DFT results

crystal  symmetry  case  method  result
ScFe<sub>4</sub>P<sub>2</sub>  P4<sub>2</sub>/mnm  Fe-site Cu (Cu<sub>Fe</sub>), 1 in 16  PBEsol+DMFT  largest lasting moment of a d shell in the paramagnet 1.321 μB; largest instantaneous moment of a d shell 2.119 μB
Sr3Nb2O7  I4/mmm  neutral O vacancy (site 1 of 3), 24-atom cell  PBEsol+DMFT  largest lasting moment of a d shell in the paramagnet 0.683 μB; largest instantaneous moment of a d shell 1.649 μB
Fe<sub>3</sub>Ga  I4/mmm  -  PBEsol+DMFT  largest lasting moment of a d shell in the paramagnet 2.262 μB; largest instantaneous moment of a d shell 2.567 μB
inverse Heusler Mn2CoGe  F-43m  Zn substituting for Ge, 1 in 8  PBEsol+DMFT  largest lasting moment of a d shell in the paramagnet 2.745 μB; largest instantaneous moment of a d shell 3.080 μB
MoIr<sub>3</sub>  P6<sub>3</sub>/mmc  -  PBEsol+DMFT  largest lasting moment of a d shell in the paramagnet 0.077 μB; largest instantaneous moment of a d shell 1.753 μB
MgNiAu<sub>6</sub>  P4/mmm  -  PBEsol+DMFT  largest lasting moment of a d shell in the paramagnet 0.531 μB; largest instantaneous moment of a d shell 0.994 μB
L12 CrPd<sub>3</sub>  -  -  PBEsol+DMFT  largest lasting moment of a d shell in the paramagnet 4.423 μB; largest instantaneous moment of a d shell 4.499 μB
MnSn<sub>4</sub>  Fmmm  -  PBEsol+DMFT  largest lasting moment of a d shell in the paramagnet 2.554 μB; largest instantaneous moment of a d shell 2.913 μB
NbRuNiAl  I-4m2  Ru-site Ir (Ir<sub>Ru</sub>), 1 in 8  PBEsol+DMFT  largest lasting moment of a d shell in the paramagnet 0.130 μB; largest instantaneous moment of a d shell 1.704 μB
Sr<sub>3</sub>NbFe<sub>2</sub>O<sub>9</sub>  P-3m1  -  PBEsol+DMFT  largest lasting moment of a d shell in the paramagnet 4.199 μB; largest instantaneous moment of a d shell 4.298 μB
Ni<sub>7</sub>Al  Fm-3m  -  PBEsol+DMFT  largest lasting moment of a d shell in the paramagnet 0.222 μB; largest instantaneous moment of a d shell 1.036 μB
NiCr<sub>2</sub>S<sub>4</sub>  I4<sub>1</sub>/amd  Ni-site Cd (Cd<sub>Ni</sub>), 1 in 4  PBEsol+DMFT  largest lasting moment of a d shell in the paramagnet 2.843 μB; largest instantaneous moment of a d shell 3.141 μB
Y<sub>4</sub>Co<sub>4</sub>InGa  P4/m  -  PBEsol+DMFT  largest lasting moment of a d shell in the paramagnet 0.297 μB; largest instantaneous moment of a d shell 1.445 μB; mass enhancement of the quasiparticles 1.472
In7NiSe8  Cm  far pair  PBEsol+DMFT  largest lasting moment of a d shell in the paramagnet 0.654 μB; largest instantaneous moment of a d shell 1.058 μB
W<sub>2</sub>MoCrN<sub>4</sub>  P-6m2  -  PBEsol+DMFT  largest lasting moment of a d shell in the paramagnet 0.787 μB; largest instantaneous moment of a d shell 2.062 μB
MnCoNi2  I4/mmm  (100) surface, 5.2 Å film  PBEsol+DMFT  largest lasting moment of a d shell in the paramagnet 3.810 μB; largest instantaneous moment of a d shell 3.908 μB
FeTa2S6  C2/m  -  PBEsol+DMFT  largest lasting moment of a d shell in the paramagnet 2.108 μB; largest instantaneous moment of a d shell 2.393 μB
Hf<sub>2</sub>MoPd (1 1 0)  Fm-3m  11.5 Å film  PBEsol+DMFT  largest lasting moment of a d shell in the paramagnet 0.260 μB; largest instantaneous moment of a d shell 1.792 μB; mass enhancement of the quasiparticles 1.083
ordered Zr<sub>0.8</sub>Ti<sub>0.2</sub>N (1 1 0)  I4/m  5.0 Å film  PBEsol+DMFT  largest lasting moment of a d shell in the paramagnet 0.103 μB; largest instantaneous moment of a d shell 1.430 μB; mass enhancement of the quasiparticles 1.036
BaSrRhO<sub>3</sub>  C2/m  -  PBEsol+DMFT  largest lasting moment of a d shell in the paramagnet 0.370 μB; largest instantaneous moment of a d shell 1.249 μB; mass enhancement of the quasiparticles 1.666
TiMn2Sb  Fm-3m  -  PBEsol+DMFT  largest lasting moment of a d shell in the paramagnet 0.496 μB; largest instantaneous moment of a d shell 1.959 μB; mass enhancement of the quasiparticles 1.579
Fe<sub>5</sub>Ga<sub>2</sub>Si  I4/mmm  Ga-site Hg (Hg<sub>Ga</sub>), 25% Hg  PBEsol+DMFT  largest lasting moment of a d shell in the paramagnet 2.167 μB; largest instantaneous moment of a d shell 2.496 μB
MnCo<sub>2</sub>Ge  Fm-3m  Mn-site Ir (Ir<sub>Mn</sub>), 25% Ir  PBEsol+DMFT  largest lasting moment of a d shell in the paramagnet 3.429 μB; largest instantaneous moment of a d shell 3.605 μB
HfWTi<sub>2</sub>O<sub>8</sub>  P-4m2  -  PBEsol+DMFT  largest lasting moment of a d shell in the paramagnet 0.025 μB; largest instantaneous moment of a d shell 1.184 μB